Computed values

scandium-doped HfO$_2$ in the polar Pca2_1 phase, Sc on 12.5% of cation sites with compensating V_O on 3.12% of O sites (ε$_{xx}$ = ε$_{yy}$ = -2% referred to the polar phase's (001) plane, this phase's own lowest-energy orientation, one SQS realization, Hf$_{28}$Sc$_4$O$_{62}$) was studied in r²SCAN (remark: not checked against measurements), where its short lattice constant of the pseudocubic cell equals 4.940 angstrom, its intermediate-length cell edge in the pseudocubic setting equals 5.116 angstrom and its longest pseudocubic axis equals 5.248 angstrom. tetragonal P42/nmc Hf$_{0.5}$Zr$_{0.5}$O$_2$ co-doped with Ta on 12.5% of cation sites and N on 6.25% of anion sites (zero pressure, one Hf$_{14}$Zr$_{14}$Ta$_4$O$_{60}$N$_4$ SQS) was studied in r2SCAN+rVV10 (remark: not checked against measurements; the tetragonal cell is distorted, and is tetragonal only on average; the atoms moved further after the cell was relaxed, which leaves some stress), where its short lattice constant of the pseudocubic cell equals 5.059 angstrom, its intermediate-length cell edge in the pseudocubic setting equals 5.068 angstrom and its longest pseudocubic axis equals 5.208 angstrom. Within LDA, magnesium-doped Hf$_{0.25}$Zr$_{0.75}$O$_2$, monoclinic P21/c polymorph, 6.25% cation-site substitution, 3.12% of O sites vacant as compensation (zero pressure, one Zr$_{23}$Hf$_7$Mg$_2$O$_{62}$ SQS) (remark: not checked against measurements) is found to have a short lattice constant of the pseudocubic cell of 5.087 angstrom, an intermediate-length cell edge in the pseudocubic setting of 5.133 angstrom and a longest pseudocubic axis of 5.244 angstrom. Within GGA-PBEsol, polar orthorhombic (Pca21) ZrO2 with Mg on 6.25% of the cation sites and compensating vacancies on 3.12% of the O sites (clamped to the polar phase's (001) plane at 0% biaxial strain, in its own lowest orientation, one quasi-random Zr30Mg2O62 cell) (remark: not checked against measurements; the best-oriented polar phase is strongly distorted) is found to have a short lattice constant of the pseudocubic cell of 5.056 angstrom, an intermediate-length cell edge in the pseudocubic setting of 5.070 angstrom and a longest pseudocubic axis of 5.228 angstrom. antipolar orthorhombic (Pbca) HfO2 with N on 3.12% of the anion sites and F on 3.12% of the anion sites (unstrained Hf$_{32}$O$_{60}$N$_2$F$_2$ supercell) was studied in GGA-PBEsol (remark: not checked against measurements), where its short lattice constant of the pseudocubic cell equals 5.000 angstrom, its intermediate-length cell edge in the pseudocubic setting equals 5.063 angstrom and its longest pseudocubic axis equals 5.218 angstrom. Within GGA-PBEsol, monoclinic (P21/c) ZrO2 with Tb on 18.8% of the cation sites and compensating vacancies on 4.69% of the O sites (stress-free, one quasi-random Zr26Tb6O61 cell) (remark: not checked against measurements) is found to have a short lattice constant of the pseudocubic cell of 5.205 angstrom, an intermediate-length cell edge in the pseudocubic setting of 5.233 angstrom and a longest pseudocubic axis of 5.339 angstrom. Within LDA, antipolar orthorhombic (Pbca) Hf$_{0.5}$Zr$_{0.5}$O$_2$ co-doped with 3.12 cat.% Si and 3.12 cat.% Ce (zero pressure, one Hf$_{15}$Zr$_{15}$SiCeO$_{64}$ SQS) (remark: not checked against measurements) is found to have a short lattice constant of the pseudocubic cell of 4.972 angstrom, an intermediate-length cell edge in the pseudocubic setting of 5.026 angstrom and a longest pseudocubic axis of 5.186 angstrom. Within GGA-PBEsol, HfO$_2$ + 12.5 at.% Al (cation basis), orthorhombic Pbca, antipolar, with 3.12% of O sites empty to balance the dopant charge (ε$_{xx}$ = ε$_{yy}$ = +2% referred to the polar phase's (001) plane, this phase's own lowest-energy orientation, one SQS realization, Hf$_{28}$Al$_4$O$_{62}$) (remark: not checked against measurements) is found to have a short lattice constant of the pseudocubic cell of 4.865 angstrom, an intermediate-length cell edge in the pseudocubic setting of 5.076 angstrom and a longest pseudocubic axis of 5.348 angstrom. Within r²SCAN, tetragonal (P42/nmc) Hf0.5Zr0.5O2 with La on 6.25% of the cation sites and W on 3.12% of the cation sites (stress-free, one quasi-random Zr15Hf14La2WO64 cell) (remark: not checked against measurements) is found to have a short lattice constant of the pseudocubic cell of 5.118 angstrom, an intermediate-length cell edge in the pseudocubic setting of 5.140 angstrom and a longest pseudocubic axis of 5.230 angstrom. ZrO$_2$ + 6.25 at.% Ho (cation basis), orthorhombic Pbca, antipolar, with 1.56% of O sites empty to balance the dopant charge (zero pressure, one Zr$_{30}$Ho$_2$O$_{63}$ SQS) was studied in r²SCAN (remark: not checked against measurements), where its short lattice constant of the pseudocubic cell equals 5.062 angstrom, its intermediate-length cell edge in the pseudocubic setting equals 5.126 angstrom and its longest pseudocubic axis equals 5.281 angstrom. Within GGA-PBEsol, antipolar orthorhombic (Pbca) ZrO2 with N on 1.56% of the anion sites and Cl on 1.56% of the anion sites (stress-free, Zr32O62NCl cell) (remark: not checked against measurements) is found to have a short lattice constant of the pseudocubic cell of 5.041 angstrom, an intermediate-length cell edge in the pseudocubic setting of 5.090 angstrom and a longest pseudocubic axis of 5.263 angstrom. aluminum-doped ZrO$_2$, monoclinic P21/c polymorph, 12.5% cation-site substitution, 3.12% of O sites vacant as compensation (ε$_{xx}$ = ε$_{yy}$ = -2% referred to the polar phase's (001) plane, this phase's own lowest-energy orientation, one SQS realization, Zr$_{28}$Al$_4$O$_{62}$) was studied in LDA (remark: not checked against measurements), where its short lattice constant of the pseudocubic cell equals 4.884 angstrom, its intermediate-length cell edge in the pseudocubic setting equals 5.066 angstrom and its longest pseudocubic axis equals 5.265 angstrom. calcium-doped HfO$_2$ in the polar Pca2_1 phase, Ca on 6.25% of cation sites with compensating V_O on 3.12% of O sites (ε$_{xx}$ = ε$_{yy}$ = 0% referred to the polar phase's (001) plane, this phase's own lowest-energy orientation, one SQS realization, Hf$_{30}$Ca$_2$O$_{62}$) was studied in GGA-PBEsol (remark: not checked against measurements), where its short lattice constant of the pseudocubic cell equals 5.022 angstrom, its intermediate-length cell edge in the pseudocubic setting equals 5.083 angstrom and its longest pseudocubic axis equals 5.238 angstrom. Within GGA-PBEsol, Hf$_{0.5}$Zr$_{0.5}$O$_2$ + 3.12 at.% Sr (cation basis), orthorhombic Pbca, antipolar, with 1.56% of O sites empty to balance the dopant charge (ε$_{xx}$ = ε$_{yy}$ = +3% referred to the polar phase's (001) plane, this phase's own lowest-energy orientation, one SQS realization, Zr$_{16}$Hf$_{15}$SrO$_{63}$) (remark: not checked against measurements) is found to have a short lattice constant of the pseudocubic cell of 4.901 angstrom, an intermediate-length cell edge in the pseudocubic setting of 5.191 angstrom and a longest pseudocubic axis of 5.410 angstrom. non-polar orthorhombic (Pbcn) Hf0.5Zr0.5O2 with Y on 3.12% of the cation sites and F on 1.56% of the anion sites (stress-free, one quasi-random Zr16Hf15YO63F cell) was studied in GGA-PBEsol (remark: not checked against measurements), where its short lattice constant of the pseudocubic cell equals 4.962 angstrom, its intermediate-length cell edge in the pseudocubic setting equals 5.206 angstrom and its longest pseudocubic axis equals 5.690 angstrom. antipolar orthorhombic (Pbca) HfO$_2$ co-doped with 3.12 cat.% Si and 3.12 cat.% Sn (zero pressure, one Hf$_{30}$SiSnO$_{64}$ SQS) was studied in LDA (remark: not checked against measurements), where its short lattice constant of the pseudocubic cell equals 4.940 angstrom, its intermediate-length cell edge in the pseudocubic setting equals 4.999 angstrom and its longest pseudocubic axis equals 5.159 angstrom.